Simulation summary

r²SCAN+rVV10 run on amorphous SiO2 surface bearing 4.1 OH groups per nm², reaction MoOF4 → MoOF3* + F* (opening one of the surface's Si-O bonds), 1.45 nm² cell (remark: one patch of a glass that a learned potential made; the slab has a lower form) finished: r(Mo–O) for the bond formed, product structure = 1.87 Å, r(F–Si) for the bond formed, product structure = 1.57 Å